First-principles data

Calculations on adsorbed cyclo-CCH(O)CH2CH2CCHCH2CH2 on the (0001) surface of ruthenium with optB88-vdW//rev-vdW-DF2 (remark: the same calculation in rev-vdW-DF2 missed its lab check) yield a formation energy (against H2O(g), CH4(g) and H2(g)) of 6.84 eV.